Calculated properties

According to HSE06, lutetium substituting for hafnium next to silicon substituting for hafnium (Lu_Hf–Si_Hf) in m-hafnia (charge 0, spin 1/2, about C1 symmetry, nucleus: Hf with 7 O at 2.02 to 2.27 Å, 2.12 Å from the atom with the most spin) (remark: a lower, rearranged state exists; the isotropic part lacks core polarization) has a ¹⁷⁷Hf isotropic hyperfine parameter a_iso of -22.1 MHz and a dipolar ¹⁷⁷Hf hyperfine coupling constant T (A∥ = a_iso + 2T) of 0.77 MHz.